Simulation summary

Calculations on GaGeSc<sub>2</sub> [P2<sub>1</sub>/m] with r2SCAN yield a position of the reflectivity dip of 660 nm and a reflectance at the dip of 39 %.
With r2SCAN, we obtain for Bi<sub>2</sub>Pd<sub>6</sub>Te [Immm] a position of the reflectivity dip of 440 nm and a reflectance at the dip of 43 %.
Calculations on Mn<sub>2</sub>NiZn [P4mm] with r2SCAN yield a position of the reflectivity dip of 740 nm and a reflectance at the dip of 50 %.
Calculations on Ti2CuBi3 [P-4m2] with r2SCAN yield a position of the reflectivity dip of 420 nm and a reflectance at the dip of 55 %.
Calculations on CuGePa [P-6m2] with r2SCAN yield a position of the reflectivity dip of 740 nm and a reflectance at the dip of 50 %.
Calculations on InRh<sub>4</sub>Ti<sub>3</sub> [Pmma] with r2SCAN yield a position of the reflectivity dip of 650 nm and a reflectance at the dip of 45 %.
Calculations on ScCoRhSn [F-43m] with r2SCAN yield a position of the reflectivity dip of 610 nm and a reflectance at the dip of 43 %.
Calculations on CaCo<sub>2</sub>Ga<sub>5</sub> [Immm] with r2SCAN yield a position of the reflectivity dip of 410 nm and a reflectance at the dip of 42 %.
With r2SCAN, we obtain for Y3Mg11 [Immm] a position of the reflectivity dip of 660 nm and a reflectance at the dip of 58 %.
With r2SCAN, we obtain for RhTeS2 [R-3m] a position of the reflectivity dip of 490 nm and a reflectance at the dip of 41 %.
With r²SCAN+rVV10, we obtain for As<sub>2</sub>NaSn<sub>2</sub> [R-3m] a position of the reflectivity dip of 460 nm and a reflectance at the dip of 40 %.
Calculations on BaIr<sub>2</sub>Sn<sub>2</sub> [P4/nmm] with r2SCAN yield a position of the reflectivity dip of 630 nm and a reflectance at the dip of 49 %.
With r2SCAN, we obtain for ScHf2Rh5 [Pbam] a position of the reflectivity dip of 440 nm and a reflectance at the dip of 47 %.
With r2SCAN, we obtain for LaMgRh<sub>4</sub> [F-43m] a position of the reflectivity dip of 510 nm and a reflectance at the dip of 54 %.
With r2SCAN, we obtain for NiRhScY [F-43m] a position of the reflectivity dip of 480 nm and a reflectance at the dip of 35 %.
Calculations on Au<sub>4</sub>Ba<sub>2</sub>Ge<sub>3</sub>Mg [P-4m2] with r2SCAN yield a position of the reflectivity dip of 440 nm and a reflectance at the dip of 47 %.